DFT results

With HSE06-D3(BJ)//r²SCAN+rVV10, we obtain for the reaction O-H* + SiH3Cl → O-SiH3* + HCl on methylated amorphous SiO2 (a model of SiOCH), with 2.8 Si-CH3 and 1.4 OH per nm² (1.45 nm² cell) (remark: r2SCAN+rVV10 missed its lab check on barriers; one patch of a glass that a learned potential made; the slab may have a lower form) an Ea from the adsorbed state of 1.08 eV and an apparent barrier (transition state vs. separated reactants) of 0.53 eV.